Calculated properties

amorphous SiO2 with 4.1 OH per nm², reaction O-H* + HfCp2Cl2 → O-Hf(C5H5)2Cl* + HCl (HfCp2Cl2 = dichlorobis(cyclopentadienyl)hafnium) at a full inhibitor layer of (dimethylamino)trimethylsilane (bound by SiMe3(NMe2) + H* → SiC3H9* + C2H7N; 2.8 per nm²), 1.45 nm² cell, gas at 10 Pa by transition-state theory on HSE06-D3(BJ)//r2SCAN+rVV10 (remark: not checked against measurements; a higher saddle may lie on the way; one patch of a glass that a learned potential made; the slab has a lower form; with estimated vibrations) → log10 of the net rate per site in s⁻¹, ignoring competing reactions (150 °C) -33.7, log10 of the net rate per site in s⁻¹, ignoring competing reactions (250 °C) -27.8, log10 of the net rate per site in s⁻¹, ignoring competing reactions (350 °C) -23.9
clean (0001) surface of ruthenium, reaction Ru(tmm)(CO)3 → Ru(tmm)(CO)2* + CO* (Ru(tmm)(CO)3 = tricarbonyl(trimethylenemethane)ruthenium) at a full inhibitor layer of iodoethane (bound by EtI → C2H4* + I* + ½ H2; 2.5 per nm²), less one molecule per cell,, in-plane cell area 1.57 nm², pressure of the gas 10 Pa by transition-state theory on r2SCAN+rVV10 (remark: not checked against measurements; from a constrained structure, not a true saddle; the inhibitors move aside, over an unknown barrier; the product can fall back, so it assumes a further step that takes 1 s; with estimated vibrations) → log10 of the net rate per site in s⁻¹, ignoring competing reactions (150 °C) -2.9, log10 of the net rate per site in s⁻¹, ignoring competing reactions (250 °C) -2.3, log10 of the net rate per site in s⁻¹, ignoring competing reactions (350 °C) -2.0
OH-terminated amorphous Al₂O₃ (7.2 OH nm⁻²), reaction O-H* + Mo(MeCp)(CO)2(NO) → O-Mo(CO)2(NO)* + MeCpH (Mo(MeCp)(CO)2(NO) = dicarbonyl(methylcyclopentadienyl)(nitrosyl)molybdenum) at a full inhibitor layer of (dimethylamino)trimethylsilane (bound by SiMe3(NMe2) + H* → SiC3H9* + C2H7N; 2.7 per nm²), less one molecule per cell,, in-plane cell area 1.11 nm², pressure of the gas 10 Pa by transition-state theory on HSE06-D3(BJ)//r2SCAN+rVV10 (remark: not checked against measurements; an unconfirmed saddle; one patch of a glass that a learned potential made; the slab has a lower form; with estimated vibrations) → log10 of the net rate per site in s⁻¹, ignoring competing reactions (150 °C) -10.7, log10 of the net rate per site in s⁻¹, ignoring competing reactions (250 °C) -9.1, log10 of the net rate per site in s⁻¹, ignoring competing reactions (350 °C) -8.0
clean (110) surface of molybdenum, reaction [C5H14NSi]* + SiH2(NEt2)2 → NEt2* + [C5H14NSi]SiH2(NEt2)* (SiH2(NEt2)2 = bis(diethylamino)silane) at a full inhibitor layer of (dimethylamino)trimethylsilane (bound by SiMe3(NMe2) → SiC5H14N* + ½ H2; 2.0 per nm²), in-plane cell area 1.54 nm², pressure of the gas 10 Pa by transition-state theory on r2SCAN+rVV10 (remark: not checked against measurements; from a constrained structure, not a true saddle; the final products' energy is unknown; with estimated vibrations) → log10 of the net rate per site in s⁻¹, ignoring competing reactions (150 °C) -35.9, log10 of the net rate per site in s⁻¹, ignoring competing reactions (250 °C) -29.7, log10 of the net rate per site in s⁻¹, ignoring competing reactions (350 °C) -25.4
NH₂/NH-terminated amorphous Si₃N₄ (4.3 NH₂/nm², 4.3 NH/nm²), reaction N-H* + Hf(MeCp)2Me(OMe) → N-Hf(MeCp)2(OMe)* + CH4 (Hf(MeCp)2Me(OMe) = methoxo(methyl)bis(methylcyclopentadienyl)hafnium) at a full inhibitor layer of butanal (bound by butanal → C4H8O*; 0.9 per nm²), in-plane cell area 1.16 nm², pressure of the gas 10 Pa by transition-state theory on r2SCAN+rVV10 (remark: not checked against measurements; its edge-sharing tetrahedra may be unusually reactive; one patch of a glass that a learned potential made; the slab has a lower form; with estimated vibrations) → log10 of the net rate per site in s⁻¹, ignoring competing reactions (150 °C) -3.6, log10 of the net rate per site in s⁻¹, ignoring competing reactions (250 °C) -3.7, log10 of the net rate per site in s⁻¹, ignoring competing reactions (350 °C) -3.8
clean (110) surface of tungsten, reaction Hf(NEtMe)4 → C12H31HfN4* + H* (by C-H scission; Hf(NEtMe)4 = tetrakis(ethylmethylamido)hafnium) at a full inhibitor layer of butanal (bound by butanal → C4H7O* + ½ H2; 4.0 per nm²), less one molecule per cell,, in-plane cell area 1.48 nm², pressure of the gas 10 Pa by transition-state theory on r2SCAN+rVV10 (remark: not checked against measurements; a product has no bond to the surface, and might desorb; assumes that the H is carried off; with estimated vibrations) → log10 of the net rate per site in s⁻¹, ignoring competing reactions (150 °C) -2.5, log10 of the net rate per site in s⁻¹, ignoring competing reactions (250 °C) -3.4, log10 of the net rate per site in s⁻¹, ignoring competing reactions (350 °C) -4.0
clean (111) surface of rhodium, reaction aniline → C6H6N* + H* (by C-H scission), in-plane cell area 0.99 nm², pressure of the gas 10 Pa by transition-state theory on r2SCAN+rVV10 (remark: this method missed its lab check on sticking probabilities; assumes that the H is carried off; r2SCAN+rVV10's magnetism here may be an artefact; with estimated vibrations) → log10 of the net rate per site in s⁻¹, ignoring competing reactions (150 °C) 1.2, log10 of the net rate per site in s⁻¹, ignoring competing reactions (250 °C) 3.6, log10 of the net rate per site in s⁻¹, ignoring competing reactions (350 °C) 4.3, log10 of the net rate per site in s⁻¹, ignoring competing reactions (450 °C) 4.3
OH-terminated amorphous HfO₂ (6.7 OH nm⁻²), reaction Si(nBu)(OH)3 → Si(nBu)(OH)2* + OH* (Si(nBu)(OH)3 = butyltrihydroxysilane), in-plane cell area 1.19 nm², pressure of the gas 10 Pa by transition-state theory on rev-vdW-DF2//r2SCAN+rVV10 (remark: this method missed its lab check on sticking probabilities; one patch of a glass that a learned potential made; other bonds change too; the product can fall back, so it assumes a further step that takes 1 s; with estimated vibrations) → log10 of the net rate per site in s⁻¹, ignoring competing reactions (150 °C) -8.3, log10 of the net rate per site in s⁻¹, ignoring competing reactions (250 °C) -8.0, log10 of the net rate per site in s⁻¹, ignoring competing reactions (350 °C) -9.3, log10 of the net rate per site in s⁻¹, ignoring competing reactions (450 °C) -10.3